DFT results

[r2SCAN] La2Ir2Si2C [C2/m]: interband ε2 (3 eV) = 12, interband ε2 (5 eV) = 9.1
[r2SCAN] In₅Zn₂Mg₁₂ [#12]: mean Bader charge (Mg) = 1.27 e, mean Bader charge (Zn) = -2.55 e, mean Bader charge (In) = -2.02 e